formula & case & functional & remark & isotropic ¹⁷⁷Hf hyperfine coupling a [MHz] & axial ¹⁷⁷Hf hyperfine coupling b (A∥ = a + 2b) [MHz] \\
\hline
baddeleyite-type HfO2 & (F_O–In_Hf) defect complex, charge +1, spin 1/2, on the O site with 3 Hf at a mean 2.08 Å, about C1 symmetry, nucleus: Hf with 7 O at 2.04 to 2.20 Å, 2.14 Å from the atom with the most spin & r2SCAN on HSE06 geometries & the isotropic part lacks core polarization & -17.9 & -0.64 \\